{"compound": "P6₃/mmc PdTe(0001) on a P4/nmm Ba₂OTe(001) substrate", "method": "r2SCAN+rVV10 with HSE06 band edges", "remark": "this method failed a lab check: a barrier's change between two metals on one substrate", "electron barrier [eV]": 0.983, "hole barrier [eV]": 1.43}
{"compound": "Im-3m W(111) on R-3m Th3N4(0001)", "method": "r2SCAN+rVV10 with HSE06 band edges", "remark": "this method failed a lab check: a barrier's change between two metals on one substrate", "electron barrier [eV]": 0.455, "hole barrier [eV]": 1.78}
{"compound": "P4/mbm Mo₃B₂(100)/P-3m1 BaMg₂As₂(10-11)", "method": "r2SCAN+rVV10", "shortest distance across [Å]": 2.34, "interface dipole [eV]": 1.94}
{"compound": "Imm2 Cu₂SnTe₃(010)/Cmcm CaSO₄(100)", "method": "r2SCAN+rVV10", "shortest distance across [Å]": 2.49, "interface dipole [eV]": -0.194}